Compound, System, Theory, Remark, "Cl-La ICOHP (avg.), added Cl attached to 3 La [eV]", Mean Cl-La bond order (ICOBI) for added Cl bonded to 3 La
"hydroxylated (0001) face of hexagonal-phase La2O3 in a rearranged configuration with OH, after adsorbing 3.3 molecules of HCl per square nanometer", lateral cell area of 1.20 nm², r2SCAN+rVV10, "a rebuilt layer, which a real surface needn't reach; from a provisional projection", -2.15, 0.33